Within DFT-r2SCAN, Sc2NiPt9 [P4/mmm] is found to have a distance between the nearest nickel and platinum atoms of 2.74 Å, a distance between nearest platinum atoms of 2.74 Å and a distance between the nearest scandium and platinum atoms of 2.79 Å.